Compound & Method & Remark & Result \\
\hline
reaction Rh(CH₂CHCH₂)₃* + O* → Rh(CH₂CHCH₂)₂* + CH₂CH(CH₂)O* on the Rh(211) surface & harmonic transition-state theory on rev-vdW-DF2 & this method missed its lab check on barriers; a much lower path may exist; only an estimate, as no saddle converged & lg(k_f/s⁻¹) at 200 °C, site-normalised, unit coverages 1.0; lg(k_f/s⁻¹) at 300 °C, site-normalised, unit coverages 3.2; lg(k_f/s⁻¹) at 400 °C, site-normalised, unit coverages 4.7; log10 of the reverse rate constant in s⁻¹ at 300 °C, per site at unit coverages 5.2 \\
decomposition of surface-bound C₂H₆ to surface-bound C₂H₅ and hydrogen adatom on Ir(111) & harmonic transition-state theory on r2SCAN+rVV10//rev-vdW-DF2 & the same calculation in rev-vdW-DF2 missed its lab check on barriers & log10(k_f/s⁻¹) at 200 °C 7.9; log10(k_f/s⁻¹) at 300 °C 8.6; log10(k_f/s⁻¹) at 400 °C 9.0; log10 of the reverse rate constant in s⁻¹ at 300 °C, per site at unit coverages 6.8; log₁₀ of the surface reaction probability per collision from the gas phase at 300 °C -2.5 \\